First-principles data

PBE+D3(BJ) gives a sheet of TaS2 (bilayer, 0° twist, S atop S) a WF of 5.92 eV.

r²SCAN gives a sheet of NbSSe (180°-twisted bilayer, Se-on-S stacking) (remark: doubtful) a WF of 5.99 eV.

LDA predicts that a sheet of GeBiSbTe4 (180°-twisted bilayer, Te-on-Ge stacking) (remark: doubtful) has a WF of 5.42 eV.

rSCAN predicts that a sheet of CrPI (two layers, turned 180°, P over Cr) (remark: doubtful) has a WF of 4.77 eV.

r2SCAN+rVV10 gives a sheet of CoO2 (bilayer, parallel stacking, O above subsurface O) a WF of 8.10 eV.

LDA predicts that a sheet of NiSO (180°-twisted bilayer, O-on-S stacking) (remark: doubtful) has a WF of 5.64 eV.

r2SCAN+rVV10 gives a sheet of C a WF of 4.28 eV.

vdW-DF-cx gives a sheet of TiSSe (remark: doubtful) a WF of 5.54 eV.

r2SCAN+D3(BJ) gives a sheet of GaSb a WF of 4.44 eV.

PBE+D3(BJ) predicts that a sheet of Ta2SiS2 (two layers, turned 180°, S over S) has a WF of 5.09 eV.

PBE+D3(BJ) gives a sheet of HfSeTe a WF of 4.78 eV.

SCAN gives a sheet of NbSe2 (bilayer, one layer rotated by 180°, Se at the hollow site) a WF of 5.69 eV.

PBE+D3(BJ) predicts that a sheet of Cr2S2Se (bilayer, 0° twist, S atop Cr) has a WF of 5.03 eV.

PBE predicts that a sheet of ZrTe2 (bilayer, 0° twist, Te atop Zr) has a WF of 4.79 eV.

PBE+D3(BJ) gives a sheet of GeSSe (two layers, parallel, Se over Ge) (remark: doubtful) a WF of 5.89 eV.

MS2 gives a sheet of CoTe2 (bilayer, 0° twist, Te atop Te) a WF of 5.23 eV.

PBE+D3(BJ) predicts that a sheet of NbS2 (two layers, parallel, S over Nb) has a WF of 6.09 eV.

LDA gives a sheet of Ti2Te2P (bilayer, 180° twist, Te on top of Te) a WF of 5.19 eV.

HSE03 predicts that a sheet of Ge2SbScSe5 (bilayer, parallel stacking, Se above subsurface Se) (remark: doubtful: the step to a band edge, which was taken from another method's bands, may not hold here) has a WF of 4.06 eV.

MS2 gives a sheet of TiSe2 a WF of 5.36 eV.

PBE+D3(BJ)-ATM gives a sheet of MoSTe (180°-twisted bilayer, Te-on-Mo stacking) (remark: doubtful) a WF of 5.86 eV.

revPBE predicts that a sheet of VSSe (bilayer, 0° twist, Se atop V) (remark: doubtful) has a WF of 5.35 eV.

rev-vdW-DF2 predicts that a sheet of NbNI (bilayer, 0° twist, I atop I) has a WF of 3.80 eV.

HSE06 predicts that a sheet of CoI2 (bilayer, 0° twist, I atop I) (remark: doubtful: this k-mesh is coarse for a metal) has a WF of 5.37 eV.

LDA gives a sheet of PtTe a WF of 4.79 eV.

LDA predicts that a sheet of Al2GeI2 has a WF of 4.80 eV.

r2SCAN+rVV10 gives a sheet of Cr2Se2Te (2L, twist angle 0°, Te aligned over a subsurface Se atom) (remark: doubtful) a WF of 5.61 eV.

LDA predicts that a sheet of Si (bilayer, 0° twist, Si atop Si) has a WF of 4.24 eV.

LDA predicts that a sheet of GeBiSbSe4 (two layers, turned 180°, Se over a deeper Se) (remark: doubtful) has a WF of 4.89 eV.

PBE+D3(BJ) gives a sheet of TaSe2 (bilayer, 0° twist, Se atop Se) a WF of 5.39 eV.

PBE+D3(BJ) gives a sheet of InAuSe2 (180°-twisted bilayer, Au-on-In stacking) (remark: doubtful) a WF of 4.35 eV.

LDA gives a sheet of ScGe2SbS5 (bilayer, 180° twist, S on top of S) (remark: doubtful) a WF of 6.50 eV.